| formula | space group | theory | unscreened intraband plasma energy [eV] | smallest principal value of unscreened ħω_p [eV] | lowest plasmon frequency [eV] | onset of interband transitions [eV] | width of the transparent window on the high-energy side of the plasmon [eV] | opaque-surface solar absorptance α_sol [%] |
|---|---|---|---|---|---|---|---|---|
| SrAg2O3 | Pmmn | DFT (r2SCAN) | 3.95 | 0.35 | 3.73 | 1.87 | 0.00 | 57 |